Simulation summary

- CrW7B8 in C2: SevenNet-0 (machine-learned potential) E_form -0.5 eV atom⁻¹
- Ga4Ba in I4/mmm: PET-MAD-S 1.6 (machine-learned potential) E_form -0.5 eV atom⁻¹
- Cd4Mg2Se3S2Te in Cm: MS0 (remark: doubtful: it includes the strain energy of another functional's geometry) E_form -0.8 eV atom⁻¹
- Sn7C in P-43m: r2SCAN+rVV10 (remark: doubtful: it includes the strain energy of another functional's geometry) E_form 0.4 eV atom⁻¹
- Hf2VSe4S2 in C2/m: PET-OMat-S (machine-learned potential) (remark: doubtful: it includes the strain energy of another functional's geometry) E_form -1.1 eV atom⁻¹
- In2Te5 in Cmc21: r²SCAN (remark: doubtful: it includes the strain energy of another functional's geometry) E_form -0.3 eV atom⁻¹ [measured: In2Te5 (phase not stated): formation enthalpy -0.2596 eV/atom (298.15 K)]
- MgVI4 in P2/m, sheet, 1 layer: r2SCAN+D3(BJ) E_form -1.2 eV atom⁻¹
- BiMgBaH in P4/nmm: DFT-LDA (remark: doubtful: it includes the strain energy of another functional's geometry) E_form -0.7 eV atom⁻¹
- PbZnCdGeAs4 in I-4: r²SCAN E_form -0.1 eV atom⁻¹
- Na5SbO5 in C2/m: PBEsol+D3 (remark: doubtful: it includes the strain energy of another functional's geometry) E_form -1.6 eV atom⁻¹
- ordered NbSe0.25S1.75 in P3m1: r2SCAN+D3(BJ) E_form -1.2 eV atom⁻¹
- Ga2Zn2Mn3 in C2/m: PET-OMat-S (machine-learned potential) E_form 0.0 eV atom⁻¹
- TaNbI6Br2 in C2: DFT-LDA (remark: doubtful: it includes the strain energy of another functional's geometry) E_form -0.9 eV atom⁻¹
- InNi4Pd in F-43m: GGA-PBEsol E_form -0.1 eV atom⁻¹
- Au5LuY2 in Amm2: HSE E_form -0.8 eV atom⁻¹
- MnNaCs2H6 in P-3m1: MACE-MPA-0 (machine-learned potential) E_form -0.2 eV atom⁻¹
- ZnNiBa2 in R3m: GGA-PBEsol E_form -0.1 eV atom⁻¹
- Sc5S2 in C2/c: r²SCAN E_form -1.2 eV atom⁻¹
- Al2RbKAs2O in P-1: SevenNet-0+D3(BJ) (machine-learned potential) E_form -1.1 eV atom⁻¹
- NbTa3C in C2/m: r2SCAN+SOC (remark: doubtful: it includes the strain energy of another functional's geometry) E_form -0.4 eV atom⁻¹
- PbIn2HgCl4 in C2/m: DFT-LDA (remark: doubtful: it includes the strain energy of another functional's geometry) E_form -1.1 eV atom⁻¹
- ZnKRbGe in Amm2: r²SCAN E_form -0.2 eV atom⁻¹
- InAlB4SbAs5 in Cm: GGA-PBEsol E_form 0.2 eV atom⁻¹
- TaZrSr2O6 in Fm-3m: RPA@r2SCAN E_form -3.3 eV atom⁻¹
- HgGeSe in Pmn21: r²SCAN (remark: doubtful: it relaxed to a cell whose proportions differ from the given one's by over 8%) E_form -0.1 eV atom⁻¹
- Zn4STe3 in I-42m: r²SCAN E_form -0.6 eV atom⁻¹
- In6Ag3Ba2 in P-62m: GGA-PBEsol E_form -0.3 eV atom⁻¹
- Al5Ag3 in P4/mmm: PET-OMat-S (machine-learned potential) E_form 0.0 eV atom⁻¹
- KHg4As3 in P4/mmm: HSE (remark: doubtful: it includes the strain energy of another functional's geometry) E_form 0.0 eV atom⁻¹
- FeCuIr4Al8 in Pmmm: GGA-PBEsol E_form -0.6 eV atom⁻¹
- NiCoMn2Ba2P4 in C222: DFT-LDA E_form -1.0 eV atom⁻¹
- Ti3Mn4Cr in Im-3m: DFT-LDA (remark: doubtful: it includes the strain energy of another functional's geometry) E_form -0.3 eV atom⁻¹